Eu₃Hf₃Sb₄ [P3̄1m]; r2SCAN meta-GGA; crystallographic density D_x 8.46 g/cc; energy above the lowest-energy combination of other phases 184 meV/atom; cohesive energy (E_coh) 4.34 eV atom⁻¹; Fermi-level density of states 0.55 per eV per atom
ScSi3N5 [I4/m]; r2SCAN meta-GGA; crystallographic density D_x 3.15 g/cc; cohesive energy (E_coh) 6.07 eV atom⁻¹
LiZn₂ScS₄ [R3̄m]; r2SCAN meta-GGA; crystallographic density D_x 3.40 g/cc; energy above the lowest-energy combination of other phases 53 meV/atom; cohesive energy (E_coh) 4.00 eV atom⁻¹
BaCuFeO3 [Ima2]; r2SCAN+U; crystallographic density D_x 4.80 g/cc; energy above the lowest-energy combination of other phases 58 meV/atom
Fe₃B₅ [P2₁/m]; r2SCAN meta-GGA; crystallographic density D_x 6.01 g/cc; energy above the lowest-energy combination of other phases 72 meV/atom; cohesive energy (E_coh) 5.75 eV atom⁻¹; Fermi-level density of states 0.43 per eV per atom
Cr₂₅Ge₃ [P4̄m2]; r2SCAN meta-GGA; crystallographic density D_x 6.91 g/cc; energy above the lowest-energy combination of other phases 18 meV/atom; cohesive energy (E_coh) 3.51 eV atom⁻¹; Fermi-level density of states 0.43 per eV per atom
YCr₂Fe₂Al₈ [Fmmm]; r2SCAN meta-GGA; crystallographic density D_x 4.31 g/cc; energy above the lowest-energy combination of other phases 24 meV/atom; cohesive energy (E_coh) 4.10 eV atom⁻¹; Fermi-level density of states 0.34 per eV per atom
AuBS2 [Cc]; r2SCAN meta-GGA; crystallographic density D_x 6.95 g/cc; cohesive energy (E_coh) 4.04 eV atom⁻¹
Au₂ScRuO₆ [Imma]; r2SCAN+rVV10; crystallographic density D_x 8.62 g/cc; energy above the lowest-energy combination of other phases 53 meV/atom; cohesive energy (E_coh) 4.94 eV atom⁻¹; Fermi-level density of states 0.25 per eV per atom
Sr₄PbTe₅ [I4/m]; r2SCAN+rVV10; crystallographic density D_x 5.43 g/cc; energy above the lowest-energy combination of other phases 9 meV/atom; cohesive energy (E_coh) 4.06 eV atom⁻¹
CrRuSbO₇ [C222₁]; r2SCAN+U+rVV10; crystallographic density D_x 6.02 g/cc; energy above the lowest-energy combination of other phases 47 meV/atom; Fermi-level density of states 0.22 per eV per atom
AgSiTe₂ [P1̄]; r2SCAN+rVV10; crystallographic density D_x 5.29 g/cc; energy above the lowest-energy combination of other phases 2 meV/atom; cohesive energy (E_coh) 3.34 eV atom⁻¹
ZnAl₃O₅ [P1̄]; r2SCAN meta-GGA; crystallographic density D_x 4.64 g/cc; energy above the lowest-energy combination of other phases 96 meV/atom; cohesive energy (E_coh) 5.81 eV atom⁻¹; Fermi-level density of states 0.01 per eV per atom
FeReO₄ [P2₁2₁2]; r2SCAN+U; crystallographic density D_x 7.96 g/cc; Fermi-level density of states 0.066 per eV per atom
Co₂IrAl₄ [I4/mmm]; r2SCAN meta-GGA; crystallographic density D_x 7.26 g/cc; cohesive energy (E_coh) 4.98 eV atom⁻¹; Fermi-level density of states 0.271 per eV per atom
Fe₄N [P4̄m2]; r2SCAN meta-GGA; crystallographic density D_x 7.09 g/cc; energy above the lowest-energy combination of other phases 182 meV/atom; cohesive energy (E_coh) 4.59 eV atom⁻¹; Fermi-level density of states 0.60 per eV per atom [experiment: Fe4N (roaldite, γ', Pm-3m): density 7.21 g/cm³]
CoSn₂O₆ [P2₁]; r2SCAN+U+rVV10; crystallographic density D_x 6.23 g/cc; energy above the lowest-energy combination of other phases 108 meV/atom
Ni₂ZrGe [P6₃/mmc]; r2SCAN meta-GGA; crystallographic density D_x 8.19 g/cc; energy above the lowest-energy combination of other phases 32 meV/atom; cohesive energy (E_coh) 5.34 eV atom⁻¹; Fermi-level density of states 0.63 per eV per atom
Sr₃B₁₄F₆ [Cmcm]; r2SCAN+rVV10; crystallographic density D_x 3.51 g/cc; energy above the lowest-energy combination of other phases 161 meV/atom; cohesive energy (E_coh) 5.84 eV atom⁻¹
LiMn₄Ir₂Pt₅ [P4/mmm]; r2SCAN meta-GGA; crystallographic density D_x 15.39 g/cc; energy above the lowest-energy combination of other phases 206 meV/atom; cohesive energy (E_coh) 5.17 eV atom⁻¹; Fermi-level density of states 0.70 per eV per atom
NbMnAuSnSi [C2/m]; r2SCAN meta-GGA; crystallographic density D_x 9.22 g/cc; energy above the lowest-energy combination of other phases 62 meV/atom; cohesive energy (E_coh) 4.56 eV atom⁻¹; Fermi-level density of states 0.36 per eV per atom
Zn2NI [Pnma]; vdW-DF-cx; crystallographic density D_x 5.79 g/cc; energy above the lowest-energy combination of other phases -52 meV/atom
CuZnGaS₃ [P2₁]; r2SCAN meta-GGA; crystallographic density D_x 4.31 g/cc; energy above the lowest-energy combination of other phases 8 meV/atom; cohesive energy (E_coh) 3.64 eV atom⁻¹
Ti3Ag2Ge3 [C2/m]; r2SCAN meta-GGA; crystallographic density D_x 7.31 g/cc; energy above the lowest-energy combination of other phases 54 meV/atom; cohesive energy (E_coh) 4.37 eV atom⁻¹; Fermi-level density of states 0.45 per eV per atom
NaMgScWO₆ [R3]; r2SCAN meta-GGA; crystallographic density D_x 5.45 g/cc; energy above the lowest-energy combination of other phases 33 meV/atom; cohesive energy (E_coh) 6.03 eV atom⁻¹
MoMnRu₆ [P6̄m2]; r2SCAN meta-GGA; crystallographic density D_x 11.44 g/cc; energy above the lowest-energy combination of other phases 44 meV/atom; cohesive energy (E_coh) 5.85 eV atom⁻¹; Fermi-level density of states 0.62 per eV per atom
Be(SCN)₂ [C2]; r2SCAN+rVV10; crystallographic density D_x 2.02 g/cc; cohesive energy (E_coh) 5.06 eV atom⁻¹
Mg₂InC [Cm]; r2SCAN meta-GGA; crystallographic density D_x 3.71 g/cc; energy above the lowest-energy combination of other phases 48 meV/atom; cohesive energy (E_coh) 3.41 eV atom⁻¹; Fermi-level density of states 0.27 per eV per atom
LaTiSbS₆ [Pnma]; r2SCAN+rVV10; crystallographic density D_x 3.82 g/cc; energy above the lowest-energy combination of other phases 134 meV/atom; cohesive energy (E_coh) 4.57 eV atom⁻¹
HfFeP [Pnma]; r2SCAN meta-GGA; crystallographic density D_x 10.46 g/cc; energy above the lowest-energy combination of other phases 19 meV/atom; cohesive energy (E_coh) 5.76 eV atom⁻¹; Fermi-level density of states 0.39 per eV per atom
MgRu2Te5 [Cmc21]; r2SCAN+rVV10; crystallographic density D_x 7.62 g/cc; energy above the lowest-energy combination of other phases 57 meV/atom; cohesive energy (E_coh) 3.98 eV atom⁻¹; Fermi-level density of states 0.04 per eV per atom
BaTaAg [P2₁/m]; r2SCAN meta-GGA; crystallographic density D_x 7.90 g/cc; energy above the lowest-energy combination of other phases 89 meV/atom; cohesive energy (E_coh) 4.38 eV atom⁻¹; Fermi-level density of states 0.86 per eV per atom